{"formula": "CoPd2Al3", "sg": "P4/mmm", "case": "(110) surface, 8.2 Å film", "xc": "DFT-HSE06", "computed VBM–CBM gap [eV]": 0.00}
{"formula": "orthorhombic SiTi5", "sg": "Cmmm, No. 65", "case": "(100) surface, film 9.8 angstroms in thickness", "xc": "HISS", "remark": "doubtful: it includes the strain energy of another functional's geometry", "surface energy γ [J/m^2]": 1.92}
{"formula": "monoclinic magnesium metavanadate (MgV2O6)", "sg": "C2/m, No. 12", "xc": "G0W0+BSE", "exciton binding energy (lowest direct state) [eV]": 1.960, "E_opt (first bright exciton) [eV]": 2.938, "refractive index at 589 nm including excitonic effects": 2.067}
{"formula": "B19′ NiTi", "case": "(100) surface, film 5.6 angstroms in thickness", "xc": "PET-MAD-S 1.6 (machine-learned potential)", "surface energy γ [J/m^2]": 2.41}